Crystal & Case & Method & Remark & Result \\
\hline
hydroxylated monoclinic ZrO2(-111), with 4.5 bridging OH per nm², carrying the product of O-H* + Ru(cymene)(chd) → O-Ru(cymene)(chd·H)* & reaction Ru(cymene)(chd·H)* + H2 → RuH(cymene)(chd·H)* + H* (with that H on an atom that held the fragment), 1.33 nm² of surface per supercell & ωB97M-V//r2SCAN+rVV10 & not checked against measurements; a lower path may exist & activation barrier (from the adsorbed state) 1.08 eV; transition-state energy (relative to the separated reactants) 0.92 eV \\
pristine (100) surface of TiN & reaction Ru(tmm)(CO)3 → Ru(tmm)(CO)2* + CO* (Ru(tmm)(CO)3 = tricarbonyl(trimethylenemethane)ruthenium) at a full inhibitor layer of dichlorodimethylsilane (bound by SiMe2Cl2 → SiC2H6Cl* + Cl*; 1.7 per nm²), less one molecule per cell,, 10 Pa gas pressure, 1.78 nm² cell & transition-state theory on optB88-vdW//r2SCAN+rVV10 & not checked against measurements; from a constrained structure, not a true saddle; its electronic state is in doubt; the product can fall back, so it assumes a further step that takes 1 s; with estimated vibrations & log10 of the net rate per site in s⁻¹, ignoring competing reactions (150 °C) -10.2; log10 of the net rate per site in s⁻¹, ignoring competing reactions (250 °C) -10.9; log10 of the net rate per site in s⁻¹, ignoring competing reactions (350 °C) -11.3 \\
pristine W(110) & reaction [C6H5N]H* + Mo(NtBu)2(NMe2)2 → [C6H5N]Mo(NtBu)2(NMe2)* + HNMe2 (Mo(NtBu)2(NMe2)2 = bis(tert-butylimido)bis(dimethylamido)molybdenum) at a full inhibitor layer of aniline (bound by aniline → C6H6N* + ½ H2; 2.7 per nm²), 1.48 nm² of surface per supercell & r2SCAN+rVV10 & not checked against measurements & reaction energy (from the separated reactants to the adsorbed products) -1.18 eV; reaction energy (from the separated reactants to the separated products) -0.68 eV \\
methylated a-SiO2 slab modeling SiOCH, bearing 2.8 Si-CH3 groups and 1.4 OH groups per nm² & reaction [C7H17NO2Si]H* + Ru(EtCp)2 → [C7H17NO2Si]Ru(EtCp)* + EtCpH (Ru(EtCp)2 = bis(ethylcyclopentadienyl)ruthenium) at a full inhibitor layer of (3-aminopropyl)triethoxysilane (bound by APTES + H* → SiC7H18NO2* + C2H6O; 0.7 per nm²), 10 Pa gas pressure, 1.45 nm² cell & transition-state theory on rev-vdW-DF2//r2SCAN+rVV10 & not checked against measurements; an unconfirmed saddle; one patch of a glass that a learned potential made; the slab may have a lower form; with estimated vibrations & Arrhenius activation energy of the reaction from the adsorbed state (250 °C) 1.98 eV; log10 of the rate constant of the reaction from the adsorbed state in s⁻¹ (250 °C) -5.9; log10 of the reaction probability per collision (250 °C) -20.5 \\
amorphous Ta2O5 surface bearing 4.7 OH groups per nm² & reaction MoCp2H2 → MoH(C5H5)2* + H* (MoCp2H2 = bis(cyclopentadienyl)dihydridomolybdenum), 10 Pa gas pressure, 1.27 nm² cell & transition-state theory on r2SCAN+rVV10 & this method missed its lab check on sticking probabilities; one patch of a glass that a learned potential made; the product can fall back, so it assumes a further step that takes 1 s; the slab has a lower form; with estimated vibrations & log10 of the net rate per site in s⁻¹, ignoring competing reactions (150 °C) -11.0; log10 of the net rate per site in s⁻¹, ignoring competing reactions (250 °C) -10.7; log10 of the net rate per site in s⁻¹, ignoring competing reactions (350 °C) -11.2; log10 of the net rate per site in s⁻¹, ignoring competing reactions (450 °C) -11.6 \\
OH-terminated wz-CoO(0001), 5.7 bridge-bonded OH per nm², a model for cobalt's native oxide & H2O adsorbed on a full inhibitor layer of (dimethylamino)trimethylsilane (bound by SiMe3(NMe2) + H* → SiC3H9* + C2H7N; 2.8 per nm²), 1.40 nm² of surface per supercell & rev-vdW-DF2//r2SCAN+rVV10 & r2SCAN+rVV10 missed its lab check on layers' densities and losses; includes a rearrangement of the surface; this method nearly closes the oxide's gap & molecular adsorption energy (negative if bound) -0.46 eV \\
pristine Cu(111) & bis(ethylcyclopentadienyl)ruthenium adsorbed on a full inhibitor layer of butyltrihydroxysilane (bound by Si(nBu)(OH)3 → SiC4H11O3* + ½ H2; 5.4 per nm²), 10 Pa gas pressure, 1.48 nm² cell & transition-state theory on rev-vdW-DF2//r2SCAN+rVV10 & not checked against measurements; the reference layer relaxed to a lower form; with estimated vibrations & log10 of the equilibrium fractional coverage by the intact molecule, ignoring reactions (250 °C) -10.9 \\
amorphous Al2O3 with 7.2 OH per nm² & full inhibitor layer of trimethoxy(phenyl)silane (bound by SiPh(OMe)3 + H* → SiC8H11O2* + CH4O), 1.11 nm² cell, 1.8 molecules per nm² & r2SCAN+rVV10 & this method missed its lab check on layers' densities and losses; one patch of a glass that a learned potential made; sensitive to the site; the full layer is bonded otherwise than a lone molecule; the slab has a lower form & mean reaction energy per molecule -1.09 eV \\